formula; symmetry; method; cell volume per atom [Å^3/atom]
ordered Sn₁.₅Si₀.₅GeN₄; Cm, #8; r²SCAN; 11.3